- orthorhombic MoMnCo [Imma]: r2SCAN fractional change in magnetic moment per fractional change in volume 1.57, bulk modulus B 218 GPa
- tetragonal Co2ZnGa [I4/mmm]: r2SCAN fractional change in magnetic moment per fractional change in volume 3.00, bulk modulus B 142 GPa
- cubic ScNbFe4 [F-43m]: r2SCAN fractional change in magnetic moment per fractional change in volume 1.21, bulk modulus B 136 GPa
- trigonal Sc6C2S [P-31m]: r2SCAN fractional change in magnetic moment per fractional change in volume 0.06, bulk modulus B 78.3 GPa